An In atom (neighbours O at 2.03, 2.17, 2.20 and 2.27 Å; nearest metal Zn at 2.78 Å; 1.98 Å from the defect) with the most spin in its sphere at an O vacancy (charge +1; the missing O was bonded to 1 In and 2 Zn; nearest metals Zn at 1.6 Å, In at 2.0 Å, Zn at 2.5 Å, Zn at 3.3 Å and Zn at 3.4 Å) in amorphous In-Ga-Zn oxide (In:Ga:Zn = 2:1:3) was studied in r²SCAN (remark: a learned potential made the glass; the structure isn't a minimum in HSE06; it may ionize in a larger cell; this form is never the stable one in HSE06), where its s-orbital spin population in the atom's PAW sphere equals 0.072 electrons, its p contribution to the atom's net spin in its projector augmented-wave (PAW) sphere equals 0.051 electrons and its d spin density integrated over the atom's PAW sphere equals 0.016 electrons.
the Sn-O bond-breaking step in the wet etch of Sn(OH)₃-OSi(OH)₃ (cluster model of Sn silicate) by aqueous HF with H₃O⁺ (3 further explicit waters, etchant at 1 mol/L, its parts already together, a path on which the metal first binds the new group) was studied in PBE0-D3(BJ)/SMD//B3LYP-D4 (remark: this method missed its lab check; the change with temperature is unreliable; the metal has fewer neighbors than in many solids, so may react far more easily than its film; the metal may hold too few waters; ωB97M-V's barriers on metals are below measured ones; forms with a further bridge, which can be much lower, were left out), where its log10 of the reaction rate per bond in 1/s from the Eyring equation at 80 °C with the preassociated etchant complex at 1 M equals 3.6.